## BaS2O7 (C2)
HSE results
theoretical band gap E_g: 7.03 eV

## Os2ReYB2 (Cmmm)
BEEF-vdW results
theoretical band gap E_g: 0.00 eV

## Mn3NaO4 (Pm-3m)
r²SCAN results
theoretical band gap E_g: 0.00 eV

## CsAsF4 (P21)
HSE results
theoretical band gap E_g: 5.79 eV

## PbCdS2 (R-3m)
HSE06 with spin-orbit coupling results
theoretical band gap E_g: 1.35 eV

## AuMn3O6 (P2/m)
r²SCAN+U results
theoretical band gap E_g: 0.00 eV

## CsH4F5 (I41/a)
HSE results
theoretical band gap E_g: 9.56 eV

## UCr4C4 (I4/m)
r²SCAN results
theoretical band gap E_g: 0.00 eV